Simulation summary

## monoclinic hafnia, complex formed by Sr substituting for Hf and a Cu interstitial defect, charge 0, spin 1/2, about C1 symmetry, nucleus: Hf with 7 O at 2.04 to 2.29 Å, 3.77 Å from the atom with the most spin
HSE06 results
remark: hardly checked against measurements for such a metal; the isotropic part lacks core polarization
A_iso(¹⁷⁷Hf): 4.39 MHz
axial part (A∥ − A_iso)/2 of the ¹⁷⁷Hf hyperfine tensor: 0.89 MHz